{"compound": "rock-salt CoO", "space_group": "Fm-3m", "method": "r2SCAN+U+rVV10", "magnetic moment per atom [μB per atom]": 0.00}
{"compound": "AuRhLu₂Sb₂", "space_group": "I4̄2d", "method": "GGA-PBE", "magnetic moment per atom [μB per atom]": 0.00}
{"compound": "AgHgSBr", "space_group": "Pmma", "method": "GGA-PBE", "magnetic moment per atom [μB per atom]": 0.00}
{"compound": "TiCuTlF₇", "space_group": "P1̄", "method": "r2SCAN+U", "magnetic moment per atom [μB per atom]": 0.00}
{"compound": "ordered Mg₀.₅Zn₀.₅Po", "space_group": "I4̄2d", "method": "r2SCANh", "magnetic moment per atom [μB per atom]": 0.00}
{"compound": "RuOCl2F", "space_group": "Immm", "method": "r2SCAN+rVV10", "magnetic moment per atom [μB per atom]": 0.00}
{"compound": "Pb₂Ba₃O₇", "space_group": "Cmcm", "method": "r²SCAN", "magnetic moment per atom [μB per atom]": 0.00}
{"compound": "monoclinic potassium hexabromostannate(IV)", "method": "r²SCAN", "magnetic moment per atom [μB per atom]": 0.00}